Computed values

- amorphous indium zinc oxide with an atomic In:Zn ratio of 1:3, In atom (bonded to 6 O; 3.69 Å from the defect) at interstitial H (charge -1; as a hydroxyl; nearest metals Zn at 2.3 Å, Zn at 2.4 Å, Zn at 2.4 Å, In at 2.7 Å and Zn at 2.8 Å): HSE06 on r2SCAN geometries (remark: such values missed their lab check, which had only other elements; a learned potential made the glass; it may ionize in a larger cell; metals trap two of the electrons, and in HSE06 such forms are almost never as stable as charge +1; includes a lasting rearrangement of the glass) QCC C_Q for In-115 323 MHz
- a free-standing (0001) film of 6 cation layers cut from wurtzite (P63mc) AlN, 2×2 cell, with 4 × (Cl⁻ added on the positive face and H⁺ added on the negative face) per 33 Å² cell: r2SCAN on r2SCAN+rVV10 geometries (remark: not checked against measurements; unsure, as the film's gap is nearly or fully closed in r2SCAN+rVV10; includes the effect of the field from its faces' net charge; the bare film is only metastable) reaction energy relative to the bare film per pair of charges added to the surfaces, with uptake of HCl (negative if favorable) -3.401 eV
- reaction Ti(N(CH3)2)2Cl2* → Ti(N(CH3)2)Cl2* + N(CH3)2* on Al-terminated γ-TiAl(110) precovered with 6.6 H per nm², cell cross-section 1.37 nm^2: r2SCAN+rVV10//rev-vdW-DF2 (remark: the same calculation in rev-vdW-DF2 missed its lab check on clean surfaces' barriers; the energy of spin polarization is rev-vdW-DF2's; the layer rearranges into a lower form than its reference; counts from the reactant's rearranged layer; the slab's lower magnetic state isn't used) forward barrier Ea,fwd, referenced to the adsorbed reactant 0.91 eV
- CaCu9Cd2 intermetallic [P4/mbm], r2SCAN lattice parameters and atomic positions: HSE06 average carrier speed at the Fermi level 9.08 ×10⁵ m/s
- ZnSe (F-43m) with As on 3.12% of the Se sites (6.9×10²⁰ cm⁻³), periodic array of neutral dopants, at the undoped r2SCAN lattice, no spin-orbit coupling: r2SCAN (remark: not checked against measurements) EV − EF (undoped host with the same number of holes in jellium) 0.143 eV
- zinc-blende GaAs, substitutional Si impurity at the Ga site paired with a vacancy on the Ga sublattice, charge -1, spin 1/2, about C1 symmetry, nucleus: As with 4 Ga at 2.45 to 2.47 Å, 4.09 Å from the atom with the most spin: r2SCAN on HSE06 geometries quadrupole coupling constant e²qQ/h of ⁷⁵As 9.59 MHz, atomic spin population (Voronoi partitioning) 0.035 electrons
- polar Pca2₁ phase of ZrO2 with 6.25 cat.% Sr and compensating vacancies on 3.12% of O sites, film constrained in plane to the (001) net of the polar phase, biaxially strained by +2%, own lowest-energy orientation, alloy modeled by one Zr30Sr2O62 SQS: r2SCAN+rVV10 effective coordination number of Sr 6.2, mean bond length around Sr 2.467 angstrom, effective coordination number of Zr 6.4, mean bond length around Zr 2.144 angstrom, effective coordination number of O 3.2, mean bond length around O 2.147 angstrom
- InP (indium phosphide) [F-43m], PKA on the P sublattice, individual trajectory, 144-atom cell, T = 0 K, struck atom bound to 4 In atoms and given 9.09 eV of kinetic energy, directed about 3° from [111] and 68° from the direction of a bonding partner, In atom 4.4 Å forward along the recoil axis at a lateral offset of 2.2 Å: r2SCAN molecular dynamics PKA displacement at t = 39.33 fs 2.43 angstrom, PKA displacement at t = 62.14 fs 3.06 angstrom, PKA displacement at t = 88.23 fs 3.41 angstrom, PKA displacement at t = 129.97 fs 3.73 angstrom, PKA displacement at t = 192.58 fs 3.82 angstrom, PKA displacement at t = 291.71 fs 2.99 angstrom
- Ti2N (titanium nitride) [P42/mnm], vacancy-mediated migration of Hf, Ti-site substitutional–vacancy pair, vacancy also on the Ti site: r2SCAN (remark: not checked against measurements) solute–vacancy binding enthalpy at 0 K (positive when the pair is bound) 0.17 eV
- reaction SiH3CH3* → CH3* + SiH3* on Ru/Si-terminated CsCl-type RuSi(110) precovered with 7.2 Cl per nm², cell cross-section 0.97 nm^2: r2SCAN+rVV10//rev-vdW-DF2 (remark: the same calculation in rev-vdW-DF2 missed its lab check on clean surfaces' barriers; the layer rearranges into a higher form than its reference, and a lower one may exist; the barrier may be too high, as the path starts above the reactants' lowest state; the surface itself rearranges) forward barrier Ea,fwd, referenced to the adsorbed reactant 1.61 eV
- polar orthorhombic (Pca21) Hf0.5Zr0.5O2 with Ba on 3.12% of the cation sites and compensating vacancies on 1.56% of the O sites, clamped to the polar phase's (001) plane at +1% biaxial strain, in its own lowest orientation, one quasi-random Zr16Hf15BaO63 cell: r2SCAN (remark: not checked against measurements) shortest axis of the pseudocubic unit cell 5.038 angstrom, intermediate pseudocubic lattice constant 5.105 angstrom, longest pseudocubic lattice constant 5.341 angstrom
- sphalerite-type CdTe, substitutional Cl impurity at the Te site paired with H at an interstitial site, charge 0, atom: Cl with 3 Cd at 2.62 to 3.22 Å, part of the defect: r2SCAN ΔSCF (remark: such values missed their lab check, which had only other elements) Cl 2p core-level shift with respect to Cl_Te in the +1 charge state -0.75 eV, Cl 2p initial-state CLS vs. Cl_Te (q = +1) -0.92 eV, final-state contribution to the Cl 2p core-level shift relative to Cl on the Te site in charge state +1 0.17 eV
- single Nb adatom on bare CoSi2(111), ending in a Si-Co-Si trilayer: r2SCAN+rVV10 shortest distance to an Si atom at the most stable adsorption site 2.50 angstrom, height above the topmost atom of the clean surface at the most stable adsorption site 0.93 angstrom, Bader charge in the most favourable adsorption site 0.99 e, unsigned Hirshfeld spin moment of the adatom in its ground-state adsorption site 0.00 μ_B
- amorphous Ga-Zn oxide (Ga:Zn = 5:1), Ga atom (bonded to 5 O; 3.25 Å from the defect) at interstitial H (charge -1; as H on metal; nearest metals Ga at 1.6 Å, Zn at 2.2 Å, Zn at 2.8 Å, Ga at 2.9 Å and Ga at 3.0 Å): r2SCAN (remark: such values missed their lab check; a learned potential made the glass; usually not the lowest form at this charge) ⁷¹Ga C_Q 20.3 MHz, EFG asymmetry parameter η 0.13
- Zn on the Ti site at the (131) twin boundary in C54 TiSi2, on the Ti site 1.0 Å from the boundary plane, 1 solute atom per 0.73 nm², a < b < c setting: r2SCAN (remark: not checked against measurements) E_seg vs. substitutional solute in bulk TiSi2 (E_seg < 0: segregation favored) -0.56 eV
- the gas-phase protolysis Hf(CH3O)I3 + CH3OH → Hf(CH3O)2I2 + HI: PBE0-D3(BJ)//ωB97X-D3(BJ) (remark: the same calculation in ωB97M-V missed its lab check on activation energies) activation enthalpy at 298 K relative to the separated reactants on the singlet surface 4.8 kJ/mol